Calculated properties

optB86b-vdW on r2SCAN geometries run on ZrSi2 (space group Cmcm), point defect Zn_Zr (remark: not checked against measurements) finished: solution energy (against bulk Zn and bulk Zr) = 4.09 eV